{"compound": "Co2Ga2Ge", "space_group": "P-3m1", "system": "(10-10)-oriented surface, 10.2 Å thick film", "method": "r2SCAN", "γ_surf [J/m^2]": 1.87}